ordered Hf0.5Zr0.5O2 (space group P-1, no. 2), potassium at an interstitial site (K_i), an ordered alloy | hybrid DFT (HSE06) | minimum K–O interatomic distance in charge state +1: 2.23 angstrom | minimum K–O interatomic distance in charge state 0: 2.25 angstrom
wurtzite beryllium monoxide (space group P6_3mc, no. 186), potassium at an interstitial site (K_i) | DD-RSH-CAM (remark: the guest may have taken a host atom's site; this charge state isn't settled) | minimum K–O interatomic distance in charge state -3: 2.14 angstrom | minimum K–O interatomic distance in charge state -4: 2.16 angstrom
ZrO2 (space group Pca21), K on Zr's site | DD-RSH-CAM | minimum K–O interatomic distance in charge state +1: 2.44 angstrom | potassium displacement from the lattice site in the +1 charge state: 0.45 angstrom